Q: What does r2SCAN give for Se-substituted In₂O₃ (Ia-3, 3.12% of In atoms replaced, dopant density 9.5×10²⁰ cm⁻³) (periodic array of neutral dopants, site beside 6 O, at the undoped r2SCAN lattice, second-lowest competing form, moved to the site beside 6 O, site symmetry -3) (remark: not checked against measurements)?
A: The ΔE vs. the preferred site-symmetry-1 configuration is 0.33 eV, the mean NN distance d_NN of Se is 2.080 Å and the shift of Se away from its nominal lattice site is 0.00 Å.

Task: estimate the r2SCAN result for ZnO:Re (P63mc, [Re] = 1.2×10²¹ cm⁻³, 2.78% of Zn sites) (periodic array of neutral dopants, at the undoped r2SCAN lattice, second-lowest competing form, site symmetry m) (remark: not checked against measurements).
Answer: ΔE vs. the preferred site-symmetry-1 configuration 0.19 eV, mean NN distance d_NN of Re 2.024 Å, min. NN distance of Re 1.845 Å, maximum Re–ligand bond length 2.106 Å, shift of Re away from its nominal lattice site 0.56 Å and total moment μ_tot per dopant 1.18 μB